Crystal  Symmetry  System  Functional  μp at 600 K from AMSET [cm²/(V s)]  AMSET hole mobility along the second-best axis at 600 K [cm²/(V s)]  Fraction of hole scattering due to polar phonons in the pure crystal at 600 K [%]  Inverse hole lifetime due to polar phonons in the impurity-free crystal at 600 K [per ps]  μh (p = 10¹⁹ cm⁻³, 600 K, AMSET) [cm²/(V s)]  AMSET electrical conductivity at 600 K for a hole concentration of 10¹⁹ cm⁻³ [S/cm]
AuAlTe₂  I-42d  temperature: 600, bands: hse06, carriers: holes, doping: 19  AMSET without the carriers' screening of phonons (r2SCAN's bands fitted to HSE06's, with spin-orbit coupling)  34  29  97  100.8  29  46